Simulation summary

Ru3Pt layer on the (111) face of iridium held at 100 °C and 1000 Pa by VASP (RPBE) (remark: counted from water less hydrogen) → ΔE_O -0.12 eV
Rb2ZnO2 (#72), O_i by r²SCAN → binding energy (BE) of one additional O atom 0.32 eV, lattice volume expansion due to a single oxygen interstitial 15.4 Å^3, change in total magnetic moment of the cell on adding one O atom 0.00 μ_B
SrIF (#62) by r²SCAN → optical dielectric constant calculated with r2SCAN 3.21
Si: silicon with 3 Cu added and 1 Si removed, in charge state +1, structure a61171 by our DFT code (PBEsol) → net change in energy since the start -1.05 eV
Ra(OH)2 (#5) by HSE → theoretical smallest direct band-gap energy E_g,dir 5.92 eV
ZrSnTe (#129), (001) surface by r2SCAN+rVV10 → surface energy γ 0.55 J m⁻²
D023-ZrGa3 by r²SCAN → volume per atom 17.0 Å3/atom
CsS3 (P-1) by r2SCAN+rVV10 → formation energy from the elements -0.69 eV atom⁻¹
Ta2CS2 (R3m) by r2SCAN+rVV10 → mass per unit volume 8.83 g/cc, crystal binding energy relative to isolated atoms 6.94 eV atom⁻¹, total density of states (TDOS) at E_F 0.247 per eV per atom
MgI (#164) by DD-RSH-CAM with spin-orbit coupling → theoretical DD-RSH-CAM direct–fundamental gap difference E_g,dir − E_g 0.46 eV
BaHg (Pm-3m), (111) surface by GGA-PBE → workfunction 2.57 eV
AcBeSi (#109), (110) surface by r²SCAN → workfunction 2.99 eV